Computed values

Crystal & Space group & System & Theory & Theoretical smallest direct gap [eV] \\
\hline
Cs2Rb2CdP2 & R-3m & at the lattice parameters of Cs2K2CdP2 & SCAN & 1.269 \\